r²SCAN gives tetragonal Cu2 Ga1 In1 Se4 [I-4] a mean atomic volume of 23.2 Å^3/atom.
r2SCAN+rVV10 gives Cd4P2IBr [I-42m] a mean atomic volume of 30.0 Å^3/atom.